First-principles data

Crystal, Case, Functional, Remark, Result
bimolecular gas-phase exchange Zn(C2H5)2 + Si2H6 → ZnH(C2H5) + CH3CH2SiH2SiH3, -, transition-state theory with Eckart tunneling on PW6B95-D3(BJ)//ωB97X-D3(BJ), not checked against measurements, "log10 k at 100 °C (high-pressure limit, k in cm³ molecule⁻¹ s⁻¹) -31.4; log10 k at 200 °C (high-pressure limit, k in cm³ molecule⁻¹ s⁻¹) -28.0; log10 k at 300 °C (high-pressure limit, k in cm³ molecule⁻¹ s⁻¹) -25.7; log10 k at 400 °C (high-pressure limit, k in cm³ molecule⁻¹ s⁻¹) -24.1"
the gas-phase abstraction SiH2Cl2 + SiCl3 → SiH2Cl + SiCl4, -, transition-state theory with Eckart tunneling on r2SCAN-D4//ωB97X-D3(BJ), -, "log10 k at 100 °C (high-pressure limit, k in cm³ molecule⁻¹ s⁻¹) -21.3; log10 k at 200 °C (high-pressure limit, k in cm³ molecule⁻¹ s⁻¹) -19.7; log10 k at 300 °C (high-pressure limit, k in cm³ molecule⁻¹ s⁻¹) -18.6; log10 k at 400 °C (high-pressure limit, k in cm³ molecule⁻¹ s⁻¹) -17.8"
gas-phase reaction HfCp2Cl2 + SiH3NHSiH3 → Hf(N(SiH3)2)Cp2Cl + HCl, second reactant: a molecular model of an imide bridge; surface modeled: silicon nitride, transition-state theory with Eckart tunneling on ωB97M-V//ωB97X-D3(BJ), not checked against measurements, "log10 k at 100 °C (high-pressure limit, k in cm³ molecule⁻¹ s⁻¹) -26.1; log10 k at 200 °C (high-pressure limit, k in cm³ molecule⁻¹ s⁻¹) -24.1; log10 k at 300 °C (high-pressure limit, k in cm³ molecule⁻¹ s⁻¹) -22.8; log10 k at 400 °C (high-pressure limit, k in cm³ molecule⁻¹ s⁻¹) -21.8"
gas-phase reaction Ga(C2H5)3 + HCl → Ga(C2H5)2Cl + C2H6, -, transition-state theory with Eckart tunneling on PW6B95-D3(BJ)//ωB97X-D3(BJ), the same calculation in ωB97M-V missed its lab check on rates, "log10 k at 100 °C (high-pressure limit, k in cm³ molecule⁻¹ s⁻¹) -14.7; log10 k at 200 °C (high-pressure limit, k in cm³ molecule⁻¹ s⁻¹) -14.4; log10 k at 300 °C (high-pressure limit, k in cm³ molecule⁻¹ s⁻¹) -14.1; log10 k at 400 °C (high-pressure limit, k in cm³ molecule⁻¹ s⁻¹) -13.9"
gas-phase protolysis Pt(CH3)2(cod) + HCOOH → Pt(HCOO)(CH3)(cod) + CH4, "cod: 1,5-cyclooctadiene", transition-state theory with Eckart tunneling on ωB97M-V//ωB97X-D3(BJ), this method missed its lab check on rates, "log10 k at 100 °C (high-pressure limit, k in cm³ molecule⁻¹ s⁻¹) -25.2; log10 k at 200 °C (high-pressure limit, k in cm³ molecule⁻¹ s⁻¹) -23.1; log10 k at 300 °C (high-pressure limit, k in cm³ molecule⁻¹ s⁻¹) -21.6; log10 k at 400 °C (high-pressure limit, k in cm³ molecule⁻¹ s⁻¹) -20.6"
addition reaction VOCl3 + CH3OH → V(CH3O)(OH)Cl3 in the gas phase, -, transition-state theory with Eckart tunneling on CCSD(T)//ωB97X-D3(BJ), "not checked against measurements; may be far slower at low pressure; its basis overbinds saddles with such heavy atoms, so the barrier is probably too low", "log10 k at 100 °C (high-pressure limit, k in cm³ molecule⁻¹ s⁻¹) -32.2; log10 k at 200 °C (high-pressure limit, k in cm³ molecule⁻¹ s⁻¹) -28.5; log10 k at 300 °C (high-pressure limit, k in cm³ molecule⁻¹ s⁻¹) -26.0; log10 k at 400 °C (high-pressure limit, k in cm³ molecule⁻¹ s⁻¹) -24.3"
gas-phase oxidative addition Ru(tmm)(CO)2 + CH3CH2I → Ru(C2H5)(tmm)I(CO)2, tmm: trimethylenemethane, transition-state theory with Eckart tunneling on r2SCAN-D4//ωB97X-D3(BJ), the same calculation in ωB97M-V missed its lab check on rates; may be far slower at low pressure; backside and radical paths weren't searched, "log10 k at 100 °C (high-pressure limit, k in cm³ molecule⁻¹ s⁻¹) -21.9; log10 k at 200 °C (high-pressure limit, k in cm³ molecule⁻¹ s⁻¹) -20.5; log10 k at 300 °C (high-pressure limit, k in cm³ molecule⁻¹ s⁻¹) -19.6; log10 k at 400 °C (high-pressure limit, k in cm³ molecule⁻¹ s⁻¹) -18.9"
bimolecular gas-phase exchange WF6 + Si2H6 → WHF5 + SiH3SiH2F, -, transition-state theory with Eckart tunneling on PW6B95-D3(BJ)//ωB97X-D3(BJ), not checked against measurements, "log10 k at 100 °C (high-pressure limit, k in cm³ molecule⁻¹ s⁻¹) -28.6; log10 k at 200 °C (high-pressure limit, k in cm³ molecule⁻¹ s⁻¹) -25.5; log10 k at 300 °C (high-pressure limit, k in cm³ molecule⁻¹ s⁻¹) -23.4; log10 k at 400 °C (high-pressure limit, k in cm³ molecule⁻¹ s⁻¹) -22.0"
addition reaction WOCl4 + SiH4 → WH(SiH3O)Cl4 in the gas phase, -, transition-state theory with Eckart tunneling on PW6B95-D3(BJ)//ωB97X-D3(BJ), not checked against measurements; may be far slower at low pressure, "log10 k at 100 °C (high-pressure limit, k in cm³ molecule⁻¹ s⁻¹) -26.5; log10 k at 200 °C (high-pressure limit, k in cm³ molecule⁻¹ s⁻¹) -23.7; log10 k at 300 °C (high-pressure limit, k in cm³ molecule⁻¹ s⁻¹) -21.8; log10 k at 400 °C (high-pressure limit, k in cm³ molecule⁻¹ s⁻¹) -20.5"
bimolecular gas-phase exchange Rh(CH2CHCH2)3 + AlCl3 → Rh(CH2CHCH2)2Cl + Al(CH2CHCH2)Cl2, -, transition-state theory with Eckart tunneling on r2SCAN-D4//ωB97X-D3(BJ), "not checked against measurements; in ωB97M-V at 300 °C it's limited by the products' separation, so only an upper bound; overstated, as the saddle lies below the reactants", "log10 k at 100 °C (high-pressure limit, k in cm³ molecule⁻¹ s⁻¹) -19.8; log10 k at 200 °C (high-pressure limit, k in cm³ molecule⁻¹ s⁻¹) -17.2; log10 k at 300 °C (high-pressure limit, k in cm³ molecule⁻¹ s⁻¹) -15.5; log10 k at 400 °C (high-pressure limit, k in cm³ molecule⁻¹ s⁻¹) -14.3"
gas-phase oxidative addition Rh(hfac)(CO)2 + SiH4 → RhH(SiH3)(hfac)(CO)2, hfac: hexafluoroacetylacetonate, transition-state theory with Eckart tunneling on PW6B95-D3(BJ)//ωB97X-D3(BJ), the same calculation in ωB97M-V missed its lab check on rates; may be far slower at low pressure, "log10 k at 100 °C (high-pressure limit, k in cm³ molecule⁻¹ s⁻¹) -20.8; log10 k at 200 °C (high-pressure limit, k in cm³ molecule⁻¹ s⁻¹) -19.1; log10 k at 300 °C (high-pressure limit, k in cm³ molecule⁻¹ s⁻¹) -18.0; log10 k at 400 °C (high-pressure limit, k in cm³ molecule⁻¹ s⁻¹) -17.2"
gas-phase silylation Si(CH3)3(N(CH3)2) + SiH4 → CH3Si(CH3)2SiH3 + HN(CH3)2, -, transition-state theory with Eckart tunneling on PW6B95-D3(BJ)//ωB97X-D3(BJ), not checked against measurements, "log10 k at 100 °C (high-pressure limit, k in cm³ molecule⁻¹ s⁻¹) -39.8; log10 k at 200 °C (high-pressure limit, k in cm³ molecule⁻¹ s⁻¹) -34.3; log10 k at 300 °C (high-pressure limit, k in cm³ molecule⁻¹ s⁻¹) -30.6; log10 k at 400 °C (high-pressure limit, k in cm³ molecule⁻¹ s⁻¹) -28.0"
bimolecular gas-phase exchange SiH(CH3)3 + AlH3 → SiH2(CH3)2 + AlH2(CH3), -, transition-state theory with Eckart tunneling on PBE0-D3(BJ)//ωB97X-D3(BJ), not checked against measurements, "log10 k at 100 °C (high-pressure limit, k in cm³ molecule⁻¹ s⁻¹) -23.1; log10 k at 200 °C (high-pressure limit, k in cm³ molecule⁻¹ s⁻¹) -21.1; log10 k at 300 °C (high-pressure limit, k in cm³ molecule⁻¹ s⁻¹) -19.8; log10 k at 400 °C (high-pressure limit, k in cm³ molecule⁻¹ s⁻¹) -18.8"
gas-phase silylation Ru(CH3)Cp(CO)2 + Si2H6 → Ru(SiH3)Cp(CO)2 + SiH3CH3, -, transition-state theory with Eckart tunneling on ωB97M-V//ωB97X-D3(BJ), "not checked against measurements; part of the path wasn't followed, so the barrier may be higher", "log10 k at 100 °C (high-pressure limit, k in cm³ molecule⁻¹ s⁻¹) -36.8; log10 k at 200 °C (high-pressure limit, k in cm³ molecule⁻¹ s⁻¹) -32.2; log10 k at 300 °C (high-pressure limit, k in cm³ molecule⁻¹ s⁻¹) -29.3; log10 k at 400 °C (high-pressure limit, k in cm³ molecule⁻¹ s⁻¹) -27.1"
bimolecular gas-phase insertion step GeH2 + SiH4 → GeH3SiH3, -, transition-state theory with Eckart tunneling on ωB97M-V//ωB97X-D3(BJ), "this method missed its lab check on rates; overstated, as the saddle lies below the reactants; may be far slower at low pressure", "log10 k at 100 °C (high-pressure limit, k in cm³ molecule⁻¹ s⁻¹) -11.5; log10 k at 200 °C (high-pressure limit, k in cm³ molecule⁻¹ s⁻¹) -11.6; log10 k at 300 °C (high-pressure limit, k in cm³ molecule⁻¹ s⁻¹) -11.7; log10 k at 400 °C (high-pressure limit, k in cm³ molecule⁻¹ s⁻¹) -11.6"
oxidative addition reaction CuCl + CH3OH → CuH(CH3O)Cl in the gas phase, -, transition-state theory with Eckart tunneling on ωB97M-V//ωB97X-D3(BJ), "this method missed its lab check on rates; needs a change of spin, so may be far slower; may be far slower at low pressure; the pair may be trapped as a complex; a path in another spin may be far faster", decadic logarithm of the infinite-pressure rate coefficient in cm³ s⁻¹ molecule⁻¹ for the triplet route at 100 °C -51.3; decadic logarithm of the infinite-pressure rate coefficient in cm³ s⁻¹ molecule⁻¹ for the triplet route at 200 °C -43.1; decadic logarithm of the infinite-pressure rate coefficient in cm³ s⁻¹ molecule⁻¹ for the triplet route at 300 °C -37.7; decadic logarithm of the infinite-pressure rate coefficient in cm³ s⁻¹ molecule⁻¹ for the triplet route at 400 °C -33.9
the gas-phase reaction C6H5NH2 + SiCl(OSiH3)3 → HCl + Si(OSiH3)3(NHC6H5), second reactant: a molecular model of a chloride; surface modeled: silica, transition-state theory with Eckart tunneling on PBE0-D3(BJ)//ωB97X-D3(BJ), not checked against measurements, "log10 k at 100 °C (high-pressure limit, k in cm³ molecule⁻¹ s⁻¹) -23.8; log10 k at 200 °C (high-pressure limit, k in cm³ molecule⁻¹ s⁻¹) -22.5; log10 k at 300 °C (high-pressure limit, k in cm³ molecule⁻¹ s⁻¹) -21.6; log10 k at 400 °C (high-pressure limit, k in cm³ molecule⁻¹ s⁻¹) -21.0"
gas-phase protolysis RhCp(CO)2 + HCOOH → Rh(HCOO)(CO)2 + CpH, -, transition-state theory with Eckart tunneling on ωB97M-V//ωB97X-D3(BJ), "this method missed its lab check on rates; part of the path wasn't followed, so the barrier may be higher", "log10 k at 100 °C (high-pressure limit, k in cm³ molecule⁻¹ s⁻¹) -28.3; log10 k at 200 °C (high-pressure limit, k in cm³ molecule⁻¹ s⁻¹) -25.6; log10 k at 300 °C (high-pressure limit, k in cm³ molecule⁻¹ s⁻¹) -23.8; log10 k at 400 °C (high-pressure limit, k in cm³ molecule⁻¹ s⁻¹) -22.5"
gas-phase reaction MoOF4 + Si(OH)(OSiH3)3 → Mo(OSi(OSiH3)3)(OH)F4, second reactant: a molecular model of a lone silanol; surface modeled: silica, transition-state theory with Eckart tunneling on ωB97M-V//ωB97X-D3(BJ) (ωB97X-V for some structures), not checked against measurements, "log10 k at 100 °C (high-pressure limit, k in cm³ molecule⁻¹ s⁻¹) -28.0; log10 k at 200 °C (high-pressure limit, k in cm³ molecule⁻¹ s⁻¹) -25.6; log10 k at 300 °C (high-pressure limit, k in cm³ molecule⁻¹ s⁻¹) -24.0; log10 k at 400 °C (high-pressure limit, k in cm³ molecule⁻¹ s⁻¹) -22.9"
the gas-phase silylation MoOF4 + SiH4 → MoO(SiH3)F3 + HF, -, transition-state theory with Eckart tunneling on PW6B95-D3(BJ)//ωB97X-D3(BJ) (ωB97X-V for some structures), not checked against measurements, "log10 k at 100 °C (high-pressure limit, k in cm³ molecule⁻¹ s⁻¹) -37.9; log10 k at 200 °C (high-pressure limit, k in cm³ molecule⁻¹ s⁻¹) -32.6; log10 k at 300 °C (high-pressure limit, k in cm³ molecule⁻¹ s⁻¹) -29.0; log10 k at 400 °C (high-pressure limit, k in cm³ molecule⁻¹ s⁻¹) -26.5"
gas-phase ligand exchange Ir(acac)(CO)2 + SiH3N(CH3)2 → Ir(N(CH3)2)(CO)2 + SiH3OC(CH3)(CHC(CH3)(O)), acac: acetylacetonate, transition-state theory with Eckart tunneling on PW6B95-D3(BJ)//ωB97X-D3(BJ), not checked against measurements; a far lower saddle may exist, "log10 k at 100 °C (high-pressure limit, k in cm³ molecule⁻¹ s⁻¹) -27.2; log10 k at 200 °C (high-pressure limit, k in cm³ molecule⁻¹ s⁻¹) -24.8; log10 k at 300 °C (high-pressure limit, k in cm³ molecule⁻¹ s⁻¹) -23.2; log10 k at 400 °C (high-pressure limit, k in cm³ molecule⁻¹ s⁻¹) -22.1"
oxidative addition reaction IrCl(CO)3 + NH3 → IrH(NH2)Cl(CO)3 in the gas phase, -, transition-state theory with Eckart tunneling on r2SCAN-D4//ωB97X-D3(BJ), the same calculation in ωB97M-V missed its lab check on rates; may be far slower at low pressure, "log10 k at 100 °C (high-pressure limit, k in cm³ molecule⁻¹ s⁻¹) -34.2; log10 k at 200 °C (high-pressure limit, k in cm³ molecule⁻¹ s⁻¹) -29.9; log10 k at 300 °C (high-pressure limit, k in cm³ molecule⁻¹ s⁻¹) -27.0; log10 k at 400 °C (high-pressure limit, k in cm³ molecule⁻¹ s⁻¹) -24.9"
gas-phase reaction HfCpCl3 + cyclo[OSiH2OSiH2] → Hf(OSiH2OSiH2(cyclo[CHCHCHCHCH]))Cl3, second reactant: a molecular model of a siloxane ring of two Si; surface modeled: silica, transition-state theory with Eckart tunneling on PW6B95-D3(BJ)//ωB97X-D3(BJ), not checked against measurements, "log10 k at 100 °C (high-pressure limit, k in cm³ molecule⁻¹ s⁻¹) -25.1; log10 k at 200 °C (high-pressure limit, k in cm³ molecule⁻¹ s⁻¹) -23.1; log10 k at 300 °C (high-pressure limit, k in cm³ molecule⁻¹ s⁻¹) -21.7; log10 k at 400 °C (high-pressure limit, k in cm³ molecule⁻¹ s⁻¹) -20.7"
the gas-phase oxidative addition PtCl2(CO) + H2 → PtH2Cl2(CO), -, transition-state theory with Eckart tunneling on r2SCAN-D4//ωB97X-D3(BJ), "the same calculation in ωB97M-V missed its lab check on rates; overstated, as the saddle lies below the reactants; may be far slower at low pressure", "log10 k at 100 °C (high-pressure limit, k in cm³ molecule⁻¹ s⁻¹) -12.2; log10 k at 200 °C (high-pressure limit, k in cm³ molecule⁻¹ s⁻¹) -12.0; log10 k at 300 °C (high-pressure limit, k in cm³ molecule⁻¹ s⁻¹) -11.9; log10 k at 400 °C (high-pressure limit, k in cm³ molecule⁻¹ s⁻¹) -11.8"
bimolecular gas-phase exchange NbCl5 + Si2H6 → NbHCl4 + SiH3SiH2Cl, -, transition-state theory with Eckart tunneling on ωB97M-V//ωB97X-D3(BJ), not checked against measurements, "log10 k at 100 °C (high-pressure limit, k in cm³ molecule⁻¹ s⁻¹) -23.9; log10 k at 200 °C (high-pressure limit, k in cm³ molecule⁻¹ s⁻¹) -21.9; log10 k at 300 °C (high-pressure limit, k in cm³ molecule⁻¹ s⁻¹) -20.5; log10 k at 400 °C (high-pressure limit, k in cm³ molecule⁻¹ s⁻¹) -19.6"
gas-phase abstraction CuI + H → Cu + HI, -, transition-state theory with Eckart tunneling on CCSD(T)//ωB97X-D3(BJ), "not checked against measurements; in ωB97M-V at 300 °C it's limited by collisions, so only an upper bound; overstated, as the saddle lies below the reactants; the pair may be trapped as a complex; its basis overbinds saddles with such heavy atoms, so the barrier is probably too low", "log10 k at 100 °C (high-pressure limit, k in cm³ molecule⁻¹ s⁻¹) -8.7; log10 k at 200 °C (high-pressure limit, k in cm³ molecule⁻¹ s⁻¹) -8.6; log10 k at 300 °C (high-pressure limit, k in cm³ molecule⁻¹ s⁻¹) -8.6; log10 k at 400 °C (high-pressure limit, k in cm³ molecule⁻¹ s⁻¹) -8.6"
gas-phase H-atom attack on Cu(dmap)2 that leaves Cu(CH3N(CH3)CHCH(CH3)O)(dmap) and releases H2, dmap: 1-dimethylamino-2-propoxide, transition-state theory with Eckart tunneling on PW6B95-D3(BJ)//ωB97X-D3(BJ), not checked against measurements, "log10 k at 100 °C (high-pressure limit, k in cm³ molecule⁻¹ s⁻¹) -11.5; log10 k at 200 °C (high-pressure limit, k in cm³ molecule⁻¹ s⁻¹) -11.3; log10 k at 300 °C (high-pressure limit, k in cm³ molecule⁻¹ s⁻¹) -11.2; log10 k at 400 °C (high-pressure limit, k in cm³ molecule⁻¹ s⁻¹) -11.1"
gas-phase reaction HfCp2Cl2 + B(OH)(OSiH3)2 → Hf(OB(OSiH3)2)CpCl2 + CpH, second reactant: a molecular model of boron's hydroxyl; surface modeled: silica, transition-state theory with Eckart tunneling on PBE0-D3(BJ)//ωB97X-D3(BJ), "not checked against measurements; part of the path wasn't followed, so the barrier may be higher", "log10 k at 100 °C (high-pressure limit, k in cm³ molecule⁻¹ s⁻¹) -25.3; log10 k at 200 °C (high-pressure limit, k in cm³ molecule⁻¹ s⁻¹) -23.5; log10 k at 300 °C (high-pressure limit, k in cm³ molecule⁻¹ s⁻¹) -22.2; log10 k at 400 °C (high-pressure limit, k in cm³ molecule⁻¹ s⁻¹) -21.3"
gas-phase abstraction reaction of RuCl4 with SiH3 to give RuCl3 and SiH3Cl, -, transition-state theory with Eckart tunneling on r2SCAN-D4//ωB97X-D3(BJ), "not checked against measurements; in ωB97M-V at 300 °C it's limited by collisions, so only an upper bound; a ground state's spin is unsure; needs a change of spin, so may be far slower; overstated, as the saddle lies below the reactants", base-10 logarithm of the bimolecular rate constant in cm³/(molecule·s) at 100 °C for the quartet pathway in the high-pressure limit -9.4; base-10 logarithm of the bimolecular rate constant in cm³/(molecule·s) at 200 °C for the quartet pathway in the high-pressure limit -9.3; base-10 logarithm of the bimolecular rate constant in cm³/(molecule·s) at 300 °C for the quartet pathway in the high-pressure limit -9.3; base-10 logarithm of the bimolecular rate constant in cm³/(molecule·s) at 400 °C for the quartet pathway in the high-pressure limit -9.2
gas-phase reaction SiCl4 + (CH3)3CNH2 → SiCl3NHC(CH3)3 + HCl, -, transition-state theory with Eckart tunneling on PW6B95-D3(BJ)//ωB97X-D3(BJ), the same calculation in ωB97M-V missed its lab check on rates, "log10 k at 100 °C (high-pressure limit, k in cm³ molecule⁻¹ s⁻¹) -22.8; log10 k at 200 °C (high-pressure limit, k in cm³ molecule⁻¹ s⁻¹) -21.2; log10 k at 300 °C (high-pressure limit, k in cm³ molecule⁻¹ s⁻¹) -20.2; log10 k at 400 °C (high-pressure limit, k in cm³ molecule⁻¹ s⁻¹) -19.4"
gas-phase reaction ScCl3 + HCOOH → Sc(HCOO)Cl2 + HCl, -, transition-state theory with Eckart tunneling on PBE0-D3(BJ)//ωB97X-D3(BJ), "the same calculation in ωB97M-V missed its lab check on rates; in ωB97M-V at 300 °C it's limited by collisions, so only an upper bound; overstated, as the saddle lies below the reactants", "log10 k at 100 °C (high-pressure limit, k in cm³ molecule⁻¹ s⁻¹) -9.4; log10 k at 200 °C (high-pressure limit, k in cm³ molecule⁻¹ s⁻¹) -9.4; log10 k at 300 °C (high-pressure limit, k in cm³ molecule⁻¹ s⁻¹) -9.4; log10 k at 400 °C (high-pressure limit, k in cm³ molecule⁻¹ s⁻¹) -9.5"
gas-phase reaction B(CH3)3 + HCOOH → B(CH3)2(OCHO) + CH4, -, transition-state theory with Eckart tunneling on PBE0-D3(BJ)//ωB97X-D3(BJ), the same calculation in ωB97M-V missed its lab check on rates, "log10 k at 100 °C (high-pressure limit, k in cm³ molecule⁻¹ s⁻¹) -19.2; log10 k at 200 °C (high-pressure limit, k in cm³ molecule⁻¹ s⁻¹) -18.4; log10 k at 300 °C (high-pressure limit, k in cm³ molecule⁻¹ s⁻¹) -17.8; log10 k at 400 °C (high-pressure limit, k in cm³ molecule⁻¹ s⁻¹) -17.3"